First-principles data

r²SCAN predicts that AlY₂La [#71] has a formation energy of -0.2 eV/atom.

r²SCAN predicts that IrNi₄V [#63] has a formation energy of -0.1 eV/atom.

r²SCAN+rVV10 gives Ba4GeP4 [P42/nmc] a formation energy of -1.1 eV/atom.

r²SCAN+rVV10 predicts that PaCa₂Cs₃Te₆ [#12] has a formation energy of -1.5 eV/atom.

r²SCAN predicts that IrNiMnNb [#47] has a formation energy of -0.4 eV/atom.

r²SCAN+rVV10 predicts that meridianiite-type MgCrO₄·11H₂O has a formation energy of -1.3 eV/atom.

r²SCAN+rVV10 predicts that HfTl₂I₂Br₄ [#12] has a formation energy of -1.2 eV/atom.

Experimentally, AgP2 (P21/c) has a formation enthalpy of -44.8 kJ/mol (298 K, relative to white phosphorus). r²SCAN gives AgP₂ [#12] a formation energy of 0.0 eV/atom.

r²SCAN gives WTaTi [#156] a formation energy of 0.0 eV/atom.

r²SCAN predicts that Cu₅Pt₂B [#55] has a formation energy of -0.1 eV/atom.

r²SCAN gives AuZr [#123] a formation energy of -0.5 eV/atom.

r²SCAN gives Y3Cu [Immm] a formation energy of 0.0 eV/atom.